Task: estimate the DFT-r2SCAN result for orthorhombic CuBSe₂ (Pna2₁).
Answer: calculated bandgap energy 1.9 eV

Q: What does r2SCAN with the gap of HSE06, with independent particles give for triclinic Ga₂Al₃SeI₉ (P1)?
A: The extinction coefficient k of the film at 193 nm is 1.20 and the n (film, λ = 193 nm) is 2.23.

Task: estimate the DFT-HSE06 result for monoclinic Mg₆Be₂₄Se₂₅S₅ (Pm).
Answer: calculated bandgap energy 2.2 eV

Task: estimate the DFT-HSE06 result for tetragonal DyHS (P4/nmm) (remark: 4f levels left out).
Answer: calculated E_g^dir 0.81 eV

Q: What does DFT-r2SCAN give for rhombohedral Sc₂AsS (R3̄m) (spin-orbit: if heavy)?
A: The r2SCAN electron-phonon resistivity at room temperature in the lowest-resistivity direction, including any SOC correction is 17.14 μΩ cm, the r2SCAN electrical resistivity anisotropy ratio (max/min, including any SOC correction) is 1.10, the Ziman resistivity ρ_e-ph at T = 77 K is 1.93 μΩ cm, the (1/ρ)(dρ/dT) of the phonon-limited resistivity at room temperature in r2SCAN with any SOC correction is 0.384 % per K, the electron transport relaxation time τ_tr at room temperature (Drude model, r2SCAN, incl. any SOC correction) is 11.0 fs and the plasma frequency ω_p (r²SCAN, with any spin-orbit correction) is 4.93 eV.

Task: estimate the DFT-r2SCAN result for trigonal KSrAg₂Sb₂ (P3̄m1).
Answer: heat of formation -0.6 eV atom⁻¹

Task: estimate the r2SCAN+rVV10 result for orthorhombic ordered ZnSb₀.₅As₀.₅ (Pca2₁).
Answer: ρ 6.32 g/cc, E_compound − E_competing phases 28 meV per atom and E_coh per atom 2.42 eV atom⁻¹

Q: What does DFT-r2SCAN give for tetragonal SrIr₂As₂(105) surface (I4/mmm)?
A: The surface energy per unit area is 0.7 J/m2.

Task: estimate the Boltzmann equation in r2SCAN result for Cs2HgCd2Te3S (C2) (temperature: 300).
Answer: lattice thermal conductivity (κ_xx + κ_yy + κ_zz)/3 at room temperature in r2SCAN 0.28 W/m·K, lattice contribution to the thermal conductivity along the least conducting axis at room temperature, calculated by solving the BTE with the r²SCAN functional 0.21 W/m·K, κ_L anisotropy (max/min) at room temperature from the r²SCAN phonon BTE 1.68, average phonon linewidth-to-frequency ratio at room temperature from the Boltzmann transport equation with r2SCAN 7.06 % and wave-like tunneling fraction of the lattice thermal conductivity at room temperature from the Boltzmann transport equation with r2SCAN 41.06 %

Task: estimate the DFT-r2SCAN result for orthorhombic TiNb₄MoAlSn (Pmm2).
Answer: ρ 7.85 g/cc, E_compound − E_competing phases 76 meV per atom, E_coh per atom 5.58 eV atom⁻¹ and N(E_F) 1.09 per eV per atom

Task: estimate the Boltzmann equation in PET-MAD, on a structure that the potential relaxed and DFT didn't result for CdGa2O4 (R3m) (temperature: 300).
Answer: direction-averaged lattice thermal conductivity at room temperature from the phonon BTE with a machine-learning interatomic potential 1.95 W/m·K, lattice thermal conductivity (LTC) along the highest-LTC direction, MLFF-based BTE, 300 K 2.22 W/m·K, lattice thermal conductivity along the least conductive direction at room temperature (BTE, machine-learned potential) 1.81 W/m·K, ratio of largest to smallest principal lattice thermal conductivity at room temperature from the phonon Boltzmann equation with a machine-learnt potential 1.23, mean lattice contribution to the thermal conductivity at room temperature with all elements monoisotopic (Boltzmann equation, machine-learnt potential) 1.95 W/m·K and MLIP-BTE average phonon linewidth normalized by frequency at room temperature 5.40 %

Task: estimate the r2SCAN+rVV10 result for chalcopyrite BeSiN₂(112) surface (I4̄2d).
Answer: surface energy per unit area 3.6 J/m2

Task: estimate the DFT-r2SCAN result for ScGa2RhO6 (Cm).
Answer: cell volume per atom 11 Å3/atom

Q: What does DFT-r2SCAN give for trigonal Ga₄SiAs₄ (P31m)?
A: The cell volume per atom is 22 Å3/atom.

Q: What does DFT-r2SCAN give for hexagonal SrZn₄Ge (P6̄m2)?
A: The v_F (rms) is 8.83 10⁵ m/s, the ħω_p,a is 4.99 eV, the ω_p (E ∥ b) is 4.99 eV and the c-axis plasma energy ħω_p is 6.13 eV.

Q: What does DD-r2SCANH with spin-orbit coupling give for tetragonal PtSn₂O₆ (P4₂/mnm)?
A: The excess of the smallest direct bandgap over the fundamental bandgap at the DD-r2SCANH level is 0.00 eV.

Task: estimate the DFT-r2SCAN result for rhombohedral GaGePN₄ (R3).
Answer: bulk elastic modulus 214 GPa

Task: estimate the DFT-r2SCAN result for cubic Ta₄C₃N (Pm3̄m).
Answer: bulk elastic modulus 344 GPa

Task: estimate the DFT-r2SCAN result for cubic Ti₃Sb(321) surface (Pm3̄n).
Answer: surface energy per unit area 1.6 J/m2

Task: estimate the DFT-r2SCAN result for rhombohedral Hf₂ZrB₄N(011̄5) surface (R3̄m).
Answer: work function φ 3.5 eV

Q: What does DFT-r2SCAN give for tetradymite-type Bi₂TeSe₂?
A: The net magnetic moment μ is 0.0 μ_B/atom.

Q: What does r2SCAN+U give for rhombohedral BiNi₂ScO₆ (R3)?
A: The ρ is 6.83 g/cc and the E_compound − E_competing phases is 7 meV per atom.

Task: estimate the r2SCAN+U result for GeW2O6 (C2/c).
Answer: net magnetic moment μ 0.0 μ_B/atom

Task: estimate the DFT-r2SCAN result for orthorhombic ErCoB₄ (Cmmm).
Answer: ρ 8.05 g/cc, E_compound − E_competing phases -50 meV per atom and N(E_F) 0.22 per eV per atom

Task: estimate the DFT-r2SCAN result for cubic HgSi₃C₃ (Pm3̄n).
Answer: net magnetic moment μ 0.0 μ_B/atom

Task: estimate the DFT-r2SCAN result for FrH (Pm-3m).
Answer: cell volume per atom 31 Å3/atom

Task: estimate the DFT-r2SCAN result for CaRe4Si2 (Pnnm).
Answer: heat of formation -0.4 eV atom⁻¹

Q: What does DFT-r2SCAN give for NiSi (Pmmn)?
A: The ρ is 6.37 g/cc, the E_coh per atom is 5.07 eV atom⁻¹ and the N(E_F) is 0.252 per eV per atom.
Experimentally, NiSi (Pnma) has a density of 5.93 g/cm³.

Q: What does r2SCAN, for the best-conducting or the mean polarisation give for rhombohedral HoAl₃ (R3̄m) (remark: above a zero of ε1 at 1.20 eV that is too damped to count)?
A: The first plasmon energy E_p (best-conducting or mean polarisation) is 15.22 eV.

Q: What does r2SCAN+rVV10 give for monoclinic As₂TeO₈ (P2₁/c)?
A: The bulk elastic modulus is 98 GPa.

Q: What does scattering in proportion to the density of states in r2SCAN with spin-orbit coupling give for tetragonal AgCuHgSnTe₄ (I4̄) (temperature: 300, doping: 20)?
A: The thermopower at room temperature for electron doping of 10²⁰ cm⁻³ in the DOS scattering model is -22 μV K⁻¹ and the Seebeck coefficient α at room temperature for 10²⁰ cm⁻³ hole doping with relaxation time τ ∝ 1/DOS is -8 μV K⁻¹.

Q: What does r2SCAN+rVV10 give for rhombohedral Co₂AlRh₃Se₂S₆(0001) surface (R3̄m)?
A: The surface energy per unit area is 1.1 J/m2.